First-principles data

compound	case	functional	remark	mean effective coordination number of Sm	mean bond length of Sm [Å]	mean Bader charge of Sm [e]	shortest distance from Sm to Sm [Å]	shortest distance from Sm to O vacancy [Å]	mean change in the bond vectors far from the dopants [Å]
slab model of the monoclinic HfO2 (-111) surface (P21/c, free-standing, 6 cation layers)	no surface passivation, Sm incorporated on Hf sites of the uppermost cation layer, 2 per 44 Å² cell along with 1 oxygen vacancy	r²SCAN+rVV10	not checked against measurements	5.45	2.301	2.13	3.54	2.06	0.01